* short-circuited TiN(111)/Hf0.5Zr0.5O2(001)/TiN(111) capacitor with a polar Pca2_1 film and Ti-terminated electrodes, 8 cation planes thick, ordered alloy, rock-salt TiN strained to fit the film, abrupt single-domain model, polarization counted from cubic fluorite, with Nb in place of all the outermost cations and 1/2 O added for each outermost cation at its top interface, polarized away from the top interface: HSE06 band edges on the r2SCAN+rVV10 line-up (remark: this method missed its lab check; the film became distorted at an interface) electron barrier (interface that the polarization points away from) 2.05 eV, electron barrier (interface that the polarization points toward) 0.78 eV, hole barrier (interface that the polarization points away from) 3.68 eV, hole barrier (interface that the polarization points toward) 4.96 eV
* elementary step SiH4* → SiH3* + H* on CoSi(100) (Co/Si termination, CH2CHCH2 precoverage 3.4 nm⁻²), slab cell with a surface area of 1.17 nm²: optB88-vdW//rev-vdW-DF2 (remark: the same calculation in rev-vdW-DF2 missed its lab check on clean surfaces' barriers; the layer rearranges into a higher form than its reference, and a lower one may exist; it may split as it lands) activation barrier from the adsorbed reactant 0.17 eV
* surface reaction N2O_ads → NO_ads + N_ads on Ru(0001) with 4.9 × 10¹⁴ cm⁻² of preadsorbed C2H5, slab cell with a surface area of 1.02 nm²: optB88-vdW//rev-vdW-DF2 (remark: the same calculation in rev-vdW-DF2 missed its lab check on clean surfaces' barriers; the layer has a lower arrangement that the search missed; the layer rearranges into a higher form than its reference, and a lower one may exist; the search may have missed a lower arrangement of the layer) activation barrier from the adsorbed reactant 0.07 eV, reverse activation barrier from the separately adsorbed products 2.28 eV, energy of the transition state less that on the clean surface, both relative to the gas -0.05 eV
* direct conversion of solid CdBr2 into CdBr2 vapor, layered P63mc phase, primitive cell with Z = 2: rev-vdW-DF2 (remark: this method missed its lab check on differences between like compounds; this functional's sublimation energies depend on the pseudopotentials) static sublimation energy (no vibrations) 153.2 kJ/mol, sublimation enthalpy at 298 K 149.7 kJ/mol
* gas-phase oxidative addition Rh(EtCp) + PH3 → RhH(EtCp)(PH2): ωB97X-D3(BJ) Hirshfeld charge on the Rh in the first reactant 0.23 e, P-H distance (reacting bond in the second reactant) 1.42 Å, P-H Mayer bond order (reacting bond in the second reactant) 0.98, Hirshfeld charge on the P in the second reactant 0.02 e
* Si0.5Ge0.5(100)-(2×1), with one Cl on each dimer atom, etch step H(g) → H (on the site's neighbour Si), with the surface's Si-Si parted (the first reaction of H• near the Ge-Si back bond of (*Ge)(*Si)(*SiCl)GeCl), near the site: one Si that starts bonded to Si at 2.35, Si at 2.37, Si at 2.38 and Ge at 2.41 Å, 1.22 nm² cell: HSE06-D3(BJ)//r2SCAN+rVV10 (remark: not checked against measurements; one random arrangement of the alloy) adsorption energy before reaction (negative if bound) -0.03 eV, reaction energy (from the separated reactants to the product) -0.96 eV
* amorphous InGaZnO4 of low density (5.24 g/cm³), O atom (bonded to 1 In, 1 Ga and 1 Zn; 3.71 Å from the defect) at an O vacancy with one H 2.3 Å away (charge +1; as H on metal; the missing O was bonded to 1 In, 1 Ga and 1 Zn; the metals nearest to the vacant site are In at 2.1 Å, Zn at 2.4 Å, Ga at 3.3 Å, In at 3.5 Å and Zn at 3.7 Å): DFT (r2SCAN) (remark: such values missed their lab check; a learned potential made the glass; includes a lasting rearrangement of the glass) quadrupole coupling C_Q of ¹⁷O 5.70 MHz, field-gradient asymmetry η 0.22
* fluorine incorporated in place of oxygen in an amorphous In-Ga-O network (In-to-Ga ratio of 1 to 2), at an O site originally bonded to Ga at 1.79 Å, Ga at 1.83 Å: HISS (remark: a learned potential made the glass; not checked against measurements; one site in one model; a lower form exists) Fermi level, counted upwards from the conduction band minimum, at which the ion takes two electrons and parts into a neutral O vacancy and a distant ion (charge +1) -0.46 eV